Computed values

When FeIr (space group Pm-3m) is calculated with DFT (r2SCAN), the calculated band gap E_g is 0.00 eV. When Ca3MgFe2(CO3)6 (space group P-3, no. 147) is calculated with DFT (r2SCAN), the calculated band gap E_g is 1.20 eV. When SrYSi4N7 (space group P6_3mc, no. 186) is calculated with hybrid DFT (HSE06), the calculated band gap E_g is 4.20 eV. When MnNb3S6 (space group P6_322, no. 182) is calculated with r2SCAN+rVV10, the calculated band gap E_g is 0.00 eV. Experimentally, it has a band gap of 0 eV (metallic, no gap). We ran hybrid DFT (HSE06) on KBPO4F (space group Cc, no. 9) and found that its calculated band gap E_g is 8.23 eV. We ran r2SCAN+U on LiCrGe2O6 (space group C2/c) and found that its calculated band gap E_g is 3.06 eV. We ran hybrid DFT (HSE06) on Ba3CrO6 (space group Cmc2_1, no. 36) and found that its calculated band gap E_g is 2.24 eV. When Mn2ZrF8·6H2O (space group C2/c, no. 15) is calculated with r2SCAN+U+rVV10, the calculated band gap E_g is 4.23 eV.